At the HSE06 hybrid DFT level, a lithium–zinc defect pair (LiGa–ZnGa) in wurtzite gallium(III) nitride (P63mc) (charge -1, spin 1, about Cs symmetry, nucleus: Ga with 4 N at 1.92 to 1.96 Å, 4.78 Å from the atom with the most spin, mean of 2 alike) (remark: the isotropic part lacks core polarization) shows a smallest-magnitude principal value of the ⁶⁹Ga hyperfine tensor of -49.8 MHz, an intermediate-magnitude principal value of the ⁶⁹Ga hyperfine tensor of -50.3 MHz and a ⁶⁹Ga principal hyperfine coupling constant (largest in magnitude) of -51.7 MHz.